Calculated properties

tetragonal LiAgAlInS4 (I-4, #82) was studied in DFT-PBEsol (remark: doubtful), where its hole mass (harmonic mean over directions) equals 0.810 m_e.

tetragonal Pt4Cd3Al (I4/mmm, #139) was studied in optPBE-vdW (remark: doubtful), where its Poisson's ratio (Hill average) equals 0.350 and its longitudinal speed of sound in a polycrystal equals 3.888 km/s.

Within r2SCAN+D3(BJ), trigonal ZrSe2O6 (P-3m1, #164) (+3% biaxial strain parallel to (0001), zero out-of-plane strain) is found to have a mean distance to the nearest neighbour of 1.747 Å, a shortest distance from O to its first shell of neighbours of 1.703 Å and a longest distance from O to its first shell of neighbours of 1.703 Å.

Within DFT-r2SCAN, tetragonal Mn2Zn2N (P4/mmm, #123) (remark: doubtful: it relaxed to a cell whose proportions differ from the given one's by over 8%) is found to have a calculated band gap of 0.0 eV.

Within PBEsol+D3, cubic Kr (Fm-3m, #225) (external pressure of 3 GPa) is found to have a volume of 33 Å³/atom.

Within DFT-r2SCAN, rhombohedral NbVRu3Pb2 (R3m, #160) (fixed NbVRu3Ge2 cell) is found to have a density of states within about 0.2 eV of the Fermi level of 0.054 states/eV per atom.

tetragonal Ru4AuGa5 (P4/mmm, #123) was studied in HISS, where its density of states within about 0.2 eV of the Fermi level equals 0.241 states/eV per atom.

LaMnC2 (P41) was studied in optPBE-vdW, where its density of states within about 0.4 eV of the Fermi level equals 0.480 states/eV per atom, its spin polarisation near the Fermi level equals -52.38 % and its largest spin moment on one atom equals 2.356 μB.

Within GW (G0W0 from r2SCAN), orthorhombic MgGeP2 (Fdd2, #43) is found to have a calculated band gap of 2.2 eV. Experiment gives MgGeP2 (sphalerite, F-43m) a band gap of 2.0 eV.

cubic HfMnCoRh (F-43m, #216) (-0.5% axial strain in the [001] direction) was studied in DFT-r2SCAN, where its net moment equals 1.3 μB/atom.

monoclinic Fe7Co2Al3 (Cm, #8) was studied in PET-OMat-S (machine-learned potential), where its bulk modulus equals 144 GPa.

Within B1WC, monoclinic HgN3 (P2_1/c, #14) (external pressure of 0.5 GPa) is found to have a calculated band gap of 3.4 eV.

monoclinic NaAuTe2 (C2/m, #12) (+2% biaxial strain parallel to (001), zero out-of-plane strain) was studied in DFT-PBEsol, where its density of states within about 0.2 eV of the Fermi level equals 0.189 states/eV per atom, its mean Fermi velocity equals 8.145 10⁵ m/s, its energy relative to the unstrained cell equals 5.675 meV/atom and its mean in-plane stress, positive in tension equals 1.441 GPa.

monoclinic ZrTi3Si3Ge (Pm, #6) was studied in DFT-HSE06, where its density of states within about 0.2 eV of the Fermi level equals 0.244 states/eV per atom.

rhombohedral BiInSe2Te (R-3m, #166) was studied in HSE06+D3, where its calculated smallest direct gap equals 1.211 eV.

Within DFT-HSE06, trigonal ScY6GaN8 (P3m1, #156) (fixed ScIn6GaN8 cell) is found to have an onset of strong absorption (10 per μm) of 4.311 eV, a reflectance at 589 nm of 18.20 %, a refractive index at 589 nm of 2.488, an extinction coefficient at 589 nm of 0.000, a refractive index at 193 nm of 2.797 and an extinction coefficient at 193 nm of 1.421.

Cd2SeO (P-4m2) was studied in DFT-HSE06, where its bulk modulus equals 70 GPa.

LuCuO2 (R-3m) was studied in SevenNet-l3i5 (machine-learned potential), where its volume equals 15 Å³/atom.

triclinic C18H10Cl2 (P-1, #2) (external pressure of 1 GPa) was studied in rVV10 (remark: doubtful: the cell isn't fully relaxed), where its mean electron mass equals 4.34 m_e.

ScSiO (R-3m) was studied in SevenNet-0 (machine-learned potential), where its shear modulus (Hill average) equals 39.51 GPa, its Young's modulus (Hill average) equals 106.6 GPa, its elastic constant C11 equals 174.7 GPa, its elastic constant C12 equals 107.7 GPa, its elastic constant C13 equals 92.66 GPa and its elastic constant C33 equals 137.3 GPa.

Within sX-LDA, rhombohedral HNiOF (R3m, #160) (↑↑↓↓ spin order) is found to have a net moment of 0.0 μB/atom.

Within DFT-HSE06, orthorhombic Zr2In (Cmcm, #63) is found to have a calculated band gap of 0.0 eV.

orthorhombic Li2MgCl2Br2 (Cmmm, #65) was studied in SevenNet-0+D3(BJ) (machine-learned potential), where its lowest optical phonon at the zone centre (negative if imaginary) equals 80.44 cm⁻¹.

Within DFT-PBEsol, Ir8Ga (I4/mmm) is found to have a density of states within about 0.2 eV of the Fermi level of 1.086 states/eV per atom.

hexagonal FeN3O3Br (P6_3mc, #186) was studied in MGGAC, where its calculated band gap equals 1.8 eV.

Within DFT-HSE06, tetragonal CoPdSi (P4/nmm, #129) (remark: doubtful: it includes the strain energy of another functional's geometry) is found to have an energy of formation of -0.3 eV/atom.

orthorhombic Fe3Pd3Pt2 (Pmmm, #47) (fixed Fe3Pd3Ni2 cell) was studied in BEEF-vdW, where its net moment equals 1.3 μB/atom.

orthorhombic AgCd2GaS4 (Pmn2_1, #31) (-4.5% biaxial strain parallel to (001), zero out-of-plane strain) was studied in TASK, where its hole mass (harmonic mean over directions) equals 0.652 m_e.

tetragonal Y2ScInN (P4/mmm, #123) was studied in WC, where its volume equals 20 Å³/atom.

orthorhombic Li8SnPbO8 (Amm2, #38) was studied in DFT-r2SCAN, where its hole mass (harmonic mean over directions) equals 1.610 m_e.

Within PET-OMat-S (machine-learned potential), monoclinic TaNb3Ru2Si4 (Cm, #8) (remark: without LO-TO splitting) is found to have a top optical phonon of 490 cm-1.

rhombohedral Sb2Sc2Se3Te3 (R3m, #160) ((0001)-plane biaxial strain: -0.5%) was studied in r2SCAN+D3(BJ), where its energy relative to the unstrained cell equals 0.472 meV/atom and its mean in-plane stress, positive in tension equals -0.503 GPa.